Calculations on Co3BSn in Pm-3m with LAK yield a volume of 11.7 Å³/atom.